DFT results

Q: What does r2SCAN meta-GGA give for the interface between ZrC and CdS (0001)?
A: The interface energy is -0.57 J/m².

Q: What does r2SCAN meta-GGA give for the interface between YIr and GaAs (110)?
A: The interface energy is -0.15 J/m².